DFT results

With DFT-r2SCAN, we obtain for ScTi2N3 (#71) a density of electronic states g(E) within roughly 0.2 eV on either side of the Fermi level of 0.347 states/eV per atom, a ħω_p (directional average) of 6.063 eV and a mean ρ_0 × λ over crystal directions of 8.883 10⁻¹⁶ Ω m².

With DFT-PBEsol, we obtain for V2TaSn (#63) (under biaxial strain of -2.25% in the (001) plane) a density of electronic states g(E) within roughly 0.2 eV on either side of the Fermi level of 0.894 states/eV per atom, a strain energy E_s of 16.62 meV atom⁻¹ and a mean in-plane stress σ_∥ (positive = tensile) of -7.617 GPa.

Calculations on HfSeTe (#164) with BEEF-vdW yield a density of electronic states g(E) within roughly 0.2 eV on either side of the Fermi level of 0.241 states/eV per atom.

Calculations on Hf2Au2CuZnAl2 (#115) with GAM yield a density of electronic states g(E) within roughly 0.2 eV on either side of the Fermi level of 0.382 states/eV per atom.